Computed values

Cd₃Hg₃S₅Te (Cm), substitutional In impurity at the Hg site (In_Hg) (next to 4 S), 1 in 9 | HSE06 | calculated largest energy gap near the Fermi level: 0.936 eV | calculated E_gap (HOMO-LUMO): 0.000 eV
BaZnS2O8 (P-3), neutral S interstitial, 36-atom cell | GW (G0W0 from r2SCAN) | calculated largest energy gap near the Fermi level: 6.494 eV | calculated E_gap (HOMO-LUMO): 6.494 eV
ordered Si₀.₅Ge₀.₅ (P-6m2) | LDA | calculated largest energy gap near the Fermi level: 0.242 eV | calculated E_gap (HOMO-LUMO): 0.242 eV; vs experiment: Si0.5Ge0.5 (alloy, amorphous): optical gap 1.43 eV (film, hydrogenated a-Si,Ge:H, about 50 at.% Ge, magnetron sputtered, Tauc plot)
MgZn2S2Se (Cm) | evGW@r2SCAN | calculated largest energy gap near the Fermi level: 3.880 eV | calculated E_gap (HOMO-LUMO): 3.880 eV
Ba2CaF6 (Immm) | HSE06 | calculated largest energy gap near the Fermi level: 8.657 eV | calculated E_gap (HOMO-LUMO): 8.657 eV
NaLi₂AsO₄ (Pmn2₁), substitutional P impurity at the O site (P_O) (site 2 of 3), 1 in 16 | HSE06 | calculated largest energy gap near the Fermi level: 1.865 eV | calculated E_gap (HOMO-LUMO): 1.723 eV | total spin magnetic moment of the cell: 1 Bohr magnetons | highest spin magnetic moment among all atomic sites: 0.414 Bohr magnetons
Na2HgSnSe4 (I-4), Ga substituting for Hg, 1 in 4 | HSE06 (remark: doubtful: it relaxed to a cell whose proportions differ from the given one's by over 8%) | calculated largest energy gap near the Fermi level: 1.904 eV | calculated E_gap (HOMO-LUMO): 0.000 eV
Al₃PO₇ (R3m), neutral Al-site vacancy (V_Al), 33-atom cell | vdW-DF-C09 | calculated largest energy gap near the Fermi level: 4.668 eV | calculated E_gap (HOMO-LUMO): 0.000 eV
Zn₂AlNO₂ (Cmc2₁), substitutional Ga impurity at the Al site (Ga_Al), 1 in 6 | r2SCAN+rVV10 | calculated largest energy gap near the Fermi level: 2.144 eV | calculated E_gap (HOMO-LUMO): 2.144 eV
AgIn₃Sb₂Te₂ (P-4m2), substitutional Hg impurity at the In site (Hg_In) (next to 2 Sb and 2 Te), 1 in 12 | HSE06 | calculated largest energy gap near the Fermi level: 0.231 eV | calculated E_gap (HOMO-LUMO): 0.000 eV
Zn₇S₆Se (Imm2) | B3PW91 | calculated largest energy gap near the Fermi level: 3.311 eV | calculated E_gap (HOMO-LUMO): 3.311 eV
BaLaAgS₃ (Cmcm), substitutional Br impurity at the S site (Br_S) (5-fold site), 1 in 18 | optB88-vdW | calculated largest energy gap near the Fermi level: 1.813 eV | calculated E_gap (HOMO-LUMO): 0.000 eV
thortveitite-type manganese pyrophosphate (C2/m), substitutional Au impurity at the Mn site (Au_Mn), 1 in 8 | r²SCAN (remark: not the ground state; doubtful: the moment doesn't fit the electron count, so bands are partly filled on this k-mesh) | calculated largest energy gap near the Fermi level: 2.486 eV | calculated E_gap (HOMO-LUMO): 0.000 eV
wolframite-type scandium tantalate (P2/c), substitutional Te impurity at the Sc site (Te_Sc), 1 in 8 | r²SCAN | calculated largest energy gap near the Fermi level: 2.391 eV | calculated E_gap (HOMO-LUMO): 1.069 eV
calcium tungstate (I4₁/a), substitutional Ru impurity at the Ca site (Ru_Ca), 1 in 8 | HISS | calculated largest energy gap near the Fermi level: 3.975 eV | calculated E_gap (HOMO-LUMO): 3.975 eV | total spin magnetic moment of the cell: 4 Bohr magnetons | highest spin magnetic moment among all atomic sites: 3.344 Bohr magnetons
Mg₂BeCdS₄ (R3m) | BEEF-vdW | calculated largest energy gap near the Fermi level: 2.338 eV | calculated E_gap (HOMO-LUMO): 2.338 eV
SrTa2O6 (Pnma), Ca substituting for Sr, 1 in 4 | HSE06 | calculated largest energy gap near the Fermi level: 4.903 eV | calculated E_gap (HOMO-LUMO): 4.903 eV; vs experiment: undoped SrTa2O6 (orthorhombic, Pnma): band gap 4.4 eV
CdHgZn2S4 (Pm), neutral Cd-on-Zn antisite (site 2 of 2), 32-atom cell | AM05 | calculated largest energy gap near the Fermi level: 0.946 eV | calculated E_gap (HOMO-LUMO): 0.946 eV
KInBr3 (P-3), Sr substituting for K (9-fold site), 1 in 8 | LDA (remark: doubtful: the moment doesn't fit the electron count, so bands are partly filled on this k-mesh) | calculated largest energy gap near the Fermi level: 1.640 eV | calculated E_gap (HOMO-LUMO): 0.000 eV
MgCd3Te4 (I-42m), In substituting for Cd (site 1 of 2), 1 in 12 | HSE06 | calculated largest energy gap near the Fermi level: 1.148 eV | highest spin magnetic moment among all atomic sites: 0.203 Bohr magnetons
ordered In₀.₄Ga₀.₄Al₀.₂N (Cm), substitutional As impurity at the N site (As_N) (next to 2 Ga and 2 In), 1 in 25 | RS-DDH | calculated largest energy gap near the Fermi level: 1.531 eV | calculated E_gap (HOMO-LUMO): 1.531 eV
serrabrancaite (H₂MnPO₅), substitutional S impurity at the O site (S_O) (next to 1 P), 1 in 20 | r2SCAN+rVV10 (remark: not the ground state) | calculated largest energy gap near the Fermi level: 1.261 eV | calculated E_gap (HOMO-LUMO): 1.261 eV
ordered K₀.₅Na₀.₅C (Pnma), substitutional Sr impurity at the K site (Sr_K), 1 in 8 | r2SCAN+D4 | calculated largest energy gap near the Fermi level: 3.747 eV | calculated E_gap (HOMO-LUMO): 0.028 eV
K₂AgSb (Cmcm) | LDA | calculated largest energy gap near the Fermi level: 1.069 eV | calculated E_gap (HOMO-LUMO): 1.069 eV